DFT results

| Formula | Symmetry | Theory | Result |
|---|---|---|---|
| Cs2 Te3 Zr1 | Cmcm | GGA-PBE | energy above competing phases -106 meV/atom |
| YPaO4 | R-3m | r²SCAN | energy above competing phases 5 meV/atom |
| Fe1 O3 Rh1 | R-3 | r²SCAN+rVV10 | energy above competing phases 52 meV/atom |
| RbFeTe2 | F222 | r²SCAN+rVV10 | energy above competing phases 31 meV/atom |
| Mg1 O4 V3 | R3m | r²SCAN+U | energy above competing phases 29 meV/atom |
| Cr1 Mn3 O8 | P1 | r²SCAN+U | energy above competing phases 29 meV/atom |
| FeNbO4 (iron(III) niobate) | P2_12_12 | r²SCAN+rVV10 | energy above competing phases 29 meV/atom |
| Fe1 La1 Sb6 Th2 | C2 | r²SCAN | energy above competing phases 46 meV/atom; states at Fermi level 0.27 per eV per atom |
| Na2S (sodium sulfide) | Pmm2 | r²SCAN | energy above competing phases 93 meV/atom |
| Fe1 O6 Os2 | C2/m | r²SCAN+U | energy above competing phases 26 meV/atom; states at Fermi level 0.08 per eV per atom |
| Rb3Pt2Sc3S10 | Cm | r²SCAN+rVV10 | energy above competing phases 21 meV/atom; cohesive energy 4.71 eV/atom |
| HgPtSe2 | C2/m | r²SCAN+rVV10 | energy above competing phases 83 meV/atom |